Simulation summary

| Crystal | Space group | Case | Method | Electronic band gap from the Hammer–Hansen–Nørskov (RPBE) functional [eV] |
|---|---|---|---|---|
| TiNiAs | Pnma | compare: elements | RPBE | 0.00 |